According to DFT-r2SCAN, La4RhAl (F-43m) has a formation energy per atom of -0.47 eV/atom.